formula	case	functional	remark	result
non-crystalline In-Zn oxide of metal composition In:Zn = 1:5	O atom (bonded to 4 Zn; 3.56 Å from the defect) at interstitial H (charge -1; as a hydroxyl; nearest metals Zn at 2.3 Å, Zn at 2.5 Å, Zn at 2.5 Å, Zn at 2.5 Å and In at 2.8 Å)	r²SCAN	such values missed their lab check; a learned potential made the glass; it may ionize in a larger cell; metals trap two of the electrons, and in HSE06 such forms are almost never as stable as charge +1; includes a lasting rearrangement of the glass	¹⁷O quadrupolar coupling constant C_Q 2.70 MHz; EFG tensor asymmetry 0.41
amorphous oxide with a metal composition of In:Ga:Zn = 2:3:1	O atom (bonded to 1 In and 2 Ga; 2.85 Å from the defect) at interstitial H (charge -1; as a hydroxyl; nearest metals Ga at 2.4 Å, Ga at 2.8 Å, Zn at 2.8 Å, In at 2.9 Å and In at 3.1 Å)	LAK on r2SCAN geometries	such values missed their lab check; a learned potential made the glass; it may ionize in a larger cell; metals trap two of the electrons, and in HSE06 such forms are almost never as stable as charge +1; includes a lasting rearrangement of the glass	¹⁷O quadrupolar coupling constant C_Q 5.06 MHz
amorphous oxide with a metal composition of In:Ga:Zn = 10:1:1	O atom (bonded to 3 In and 1 Zn at 2.05 to 2.40 Å), defect-free, quenched sample 6	HSE06 on r2SCAN geometries	such values missed their lab check; a learned potential made the glass	¹⁷O quadrupolar coupling constant C_Q -2.78 MHz
amorphous oxide with a metal composition of In:Ga:Zn = 5:1:6	O atom (bonded to 1 In and 3 Zn; 3.46 Å from the defect) at an O vacancy with one H 3.7 Å away (charge -1; as H on metal; the missing O was bonded to 2 In and 2 Zn; the metals nearest to the vacant site are Zn at 1.8 Å, In at 2.0 Å, Zn at 2.3 Å, In at 2.7 Å and In at 3.4 Å)	HSE06 on r2SCAN geometries	such values missed their lab check; a learned potential made the glass; it may ionize in a larger cell; metals trap two of the electrons, and in HSE06 such forms are almost never as stable as charge +1	¹⁷O quadrupolar coupling constant C_Q 3.21 MHz